Simulation summary

When tetragonal CoPtPd2 [#119] is calculated with HSE12, the largest local spin magnetic moment μ_spin is 2.651 μB.
We ran PBEsol on cubic Laves phase ErAl2 (biaxially strained by +0.8% in the (001) plane) and found that its largest local spin magnetic moment μ_spin is 2.480 μB and its average in-plane stress (tensile positive) is 0.927 GPa. Measurements on unstrained ErAl2 (Fd-3m) find an ordered moment of 8.8 μB (for Er, neutron diffraction).
We ran PBE on tetragonal Mg2VPt5B2 [#127] and found that its largest local spin magnetic moment μ_spin is 0.000 μB.
We ran PBEsol+SOC on monoclinic C14H24N2NiO15P4 [#15] and found that its largest local spin magnetic moment μ_spin is 1.555 μB and its maximum absolute local orbital moment is 0.125 μB.